## trigonal Ni2AlCu3 (P3m1)
r²SCAN+rVV10 results
remark: doubtful
net magnetic moment μ: 0.1 Bohr magnetons per atom

## rocksalt barium oxide, at p = 0.5 GPa
rigid-ion Morse (force field) results
V/N: 21 Å³/atom

## rhombohedral KN3 (potassium azide) (R-3m), [1-100]–[11-20] shear strain: +2.25%
GGA-PBEsol results
lowest zone-center optical phonon frequency (negative if imaginary): 125.3 cm⁻¹
average high-frequency dielectric constant: 2.227
polarization-averaged long-wavelength refractive index: 1.492
experiment: unstrained KN3 (I4/mcm): electronic permittivity = 2.3

## tetragonal GaPt2Mn (P4/mmm)
r²SCAN-L results
remark: not the ground state; doubtful: it includes the strain energy of another functional's geometry
ΔHf: -0.6 eV/atom

## IrGa2 (P-62m)
PET-MAD-S 1.6 (machine-learned potential) results
polycrystalline shear modulus in the Voigt-Reuss-Hill approximation: 50.19 GPa
Hill-averaged Young's modulus: 136.2 GPa
C11: 235.5 GPa
C12: 168.2 GPa
C13: 100.5 GPa
C33: 227.1 GPa

## Ta3AlB8 (P6/mmm)
r²SCAN results
mass per unit volume: 10.07 g/cc
mean nearest-neighbour distance: 1.974 Å
lattice parameter a: 3.043 Å
c-axis lattice parameter: 13.49 Å
average Ta-site bond length (12 nearest neighbors): 2.451 Å

## tetragonal PdFeSc2 (P4/mmm)
MACE-MPA-0 (machine-learned potential) results
lowest zone-center optical phonon frequency (negative if imaginary): 117.5 cm⁻¹

## half-Heusler lithium zinc arsenide, -1% strain applied along the [110] axis
HSE results
computed band gap: 1.6 eV
experiment: unstrained LiZnAs (F-43m): band gap = 1.5 eV (direct)

## monoclinic Li2SrGeS2Se2 (C2), (001) biaxial strain, ε = -1%
GGA-PBEsol results
remark: without LO-TO splitting
highest Γ-point phonon frequency: 392 cm⁻¹

## Cs2MgI2Cl2 (I4/mmm), -2.25% uniaxial strain along [100], other dimensions held
HISS results
computed direct band gap: 5.056 eV
strain-induced change in total energy: 1.863 meV per atom
σ_uniaxial (tensile > 0): -0.741 GPa

## trigonal GaSnCsCl6 (P312)
GGA-PBEsol results
C33: 14.45 GPa
C44: 5.81 GPa
Poisson's ratio from the Hill-averaged bulk and shear moduli: 0.404
longitudinal acoustic velocity (polycrystalline average): 2.538 km s⁻¹
isotropic aggregate VS: 1.019 km s⁻¹
elastic-constant Debye temperature TD: 106.2 K

## CaCu2Ag2 (I4/mmm)
r²SCAN results
V/N: 19 Å³/atom